DFT results

the reaction intermediate for Ge–Sn bond cleavage by F⁻ in GeH2(OH)-SnH3 (GeSn cluster model) in aqueous solution (3 further explicit waters, etchant at 1 mol/L, direct path with no adduct; at this point: with the bond broken and a new group on the center) was studied in ωB97M-V/SMD//B3LYP-D4, where its leaving Sn atom charge (IAO) equals -0.20 e.